{"formula": "Na₃VBr₆", "sg": "C2, monoclinic", "case": "neutral vacant Br site (site 2 of 3), 30-atom supercell, referenced to the pure elements", "xc": "PET-OMat-S (machine-learned potential)", "energy of formation [eV]": 1.69}